First-principles data

compound  symmetry  case  method  remark  result  lab value
Zn3BeTe4  I-42m  -  DD-r²SCANH with spin-orbit coupling  -  computed band gap 2.7 eV  -
zincblende GaP  -  carriers: holes  full matrix elements in PBEsol, on HSE06's bands  -  μ_p (full-matrix-element calculation) 260 cm2/V·s  -
CuPt-ordered InGaP2  R3m  -  DD-RSH-CAM with spin-orbit coupling  -  computed band gap 1.5 eV  band gap 1.85 eV (CuPt-ordered, 298 K, ordered alloy, smallest gap observed)
ordered Ta₀.₇₅Nb₀.₂₅C  Cmmm  -  r²SCAN  -  spin polarization P of the electric current (P < 0 for minority spin) 0.00 %; smallest principal plasma frequency 7.02 eV; intraband plasma frequency maximised over crystal directions 7.48 eV; ρλ figure of merit 8.2 10⁻¹⁶ Ω m²; ρλ figure of merit along the optimum axis 7.8 10⁻¹⁶ Ω m²; resistivity–mean free path product along the least favorable axis 8.7 10⁻¹⁶ Ω m²  -
AlMn₃Mg₂S₈  C2/m  -  r²SCAN  the magnetic order is undecided  highest magnetic moment on any atom 3.69 μB; saturation magnetisation μ_0M_s 0.17 T; abs((N_↑ − N_↓)/(N_↑ + N_↓)) at E_F 39 %; energetic preference for ferromagnetism over the lowest-lying alternative ordering -6 meV per magnetic atom  -
ZnCdTeSe  R3m  -  r²SCAN  -  shear modulus 20 GPa; elastic modulus (E) 52 GPa  -
Pd7InAs2  I4/mmm  (116) surface  r²SCAN+rVV10  -  E_surf 1.4 J/m2  -
Y₂CaO₂  I4/mmm  -  phonons alone in r²SCAN, at 300 K  -  electron λ_mfp (300 K, r2SCAN, any SOC correction applied) 14.9 nm; resistivity due to electron-phonon scattering at 300 K 17.20 μΩ·cm  -
Cu₂TlO₂  Imma  -  r²SCAN  -  magnetization M 0.0 μ_B/atom  -
BaCa2UN4  Fmm2  (101) surface  r²SCAN  may be polar  E_surf 0.7 J/m2  -
HfSc₅N₄  C2/m  -  phonons alone in r²SCAN, at 300 K  -  electron mean free path λ at 300 K (r2SCAN) 6.0 nm  -
LiNO₃  R-3c  -  derived from AMSET without the carriers' screening of phonons (r²SCAN's bands fitted to HSE06's, with spin-orbit coupling), and from the phonons' Boltzmann equation (r²SCAN+rVV10)  -  peak p-type ZT at 600 K with the lattice thermal conductivity scaled from 300 K 0.101  -
Na₄GeO₄  P-1  temperature: 300, grain: 20, mass of: Na, mass: 133.0  Boltzmann equation in r²SCAN, with Na's mass set to 133  -  coherence fraction κ_C/(κ_P + κ_C) at 300 K from r2SCAN BTE calculations with one element's mass modified 12.13 %; four-phonon scattering fraction for heat-carrying modes at 300 K from the Boltzmann transport equation with r2SCAN and an altered atomic mass for one element 10.4 %; phonon mean free path at 50% cumulative lattice thermal conductivity at 300 K (BTE, r2SCAN, one element's mass changed) 28.8 nm; lattice thermal conductivity along the a axis at 300 K from the Boltzmann transport equation in r2SCAN with the atomic mass of one element changed 1.99 W/m·K; phonon thermal conductivity along the b axis at T = 300 K from r²SCAN Boltzmann transport calculations with the mass of one atomic species modified 2.06 W/m·K; κ_L along c at 300 K (r2SCAN BTE, mass of one atomic species changed) 2.04 W/m·K  -
Fe₃ZrGe₂  P6₃/mmc  -  r²SCAN  -  redness minus yellowness (a* − b*) -4.8  -
BiPt₂La₄  Cmcm  -  r²SCAN+rVV10  -  second-highest principal plasma energy divided by the highest 0.96; solar-weighted absorptance of a planar surface 49 %; visible light transmission (VLT) at 200 nm film thickness 0.00 %; −Re(ε)/Im(ε) at a wavelength of 555 nm 0.00; reflectance (555 nm) 39 %; ΔR between polarizations at 555 nm 4 points  -
β-GaS  -  -  AMSET without the carriers' screening of phonons (r²SCAN's bands fitted to HSE06's, with spin-orbit coupling)  -  relative contribution of polar optical phonons to hole scattering in the pure crystal at 300 K 80 %; AMSET peak σS² along the most favorable axis divided by σS² along the least favorable axis at equal p-type doping and 300 K 6.1; AMSET best-axis power factor S²σ at optimal hole doping at 300 K 10.9 μW/(cm K²); AMSET electrical conductivity at 300 K for a hole concentration of 10¹⁹ cm⁻³ 55 S/cm; AMSET-calculated mobility at 300 K for a hole concentration of 10¹⁹ cm⁻³ 34 cm2/V·s  -